- Ba3BrCl5 in Amm2, orthorhombic: optB88-vdW cell volume per atom 30.3 A^3/atom
- Bi2Ni in C2/m, monoclinic, +0.8% uniaxial strain along [001]: DFT (PBEsol) (remark: without LO-TO splitting) ω_max(Γ) 217 cm-1